Simulation summary

1. HF-modified Ge(100) (6.3 HF nm⁻² added to the bare p(2×2) buckled-dimer surface), recoil ejection of GeF2 from the surface, T = 0 K, supercell area 1.28 nm², one trajectory following a 3.928 eV outward normal recoil of the whole GeF2 species, with its Ge atom 3.38 Å deeper than the topmost atom and 2 Ge–Ge bonds to the surface: r2SCAN molecular dynamics force on GeF2 at 20.8 fs (positive back toward the surface) 2.27 eV/Å, force on GeF2 at 43.3 fs (positive back toward the surface) 2.57 eV/Å, force on GeF2 at 76.3 fs (positive back toward the surface) 2.21 eV/Å, force on GeF2 at 142.3 fs (positive back toward the surface) 0.42 eV/Å, force on GeF2 at 239.8 fs (positive back toward the surface) -0.21 eV/Å, force on GeF2 at 314.8 fs (positive back toward the surface) 0.03 eV/Å